PbFe₂BaO₆ in P4/mmm, -2.4% biaxial strain in the (001) plane, other dimensions held / GGA-PBEsol / density of states within about 0.2 eV of the Fermi energy 0.300 states/eV per atom / spin polarisation of the electronic states near the Fermi level -1.88 % / maximum site-projected spin moment 2.642 μ_B / average in-plane stress (σ_xx + σ_yy)/2 (tensile > 0) -9.306 GPa
Fe2PtNi in Pmm2 / r²SCAN / density of states within about 0.4 eV of the Fermi energy 0.619 states/eV per atom / spin polarisation of the electronic states near the Fermi level -53.97 % / maximum site-projected spin moment 3.109 μ_B
Al₂LaYO₆ in R3, on the lattice of YLuAl2O6 / r²SCAN / hole conductivity effective mass (directional harmonic mean) 1.908 m0
SiGe in I-4m2 / r²SCAN / cell volume per atom 21.5 Å3/atom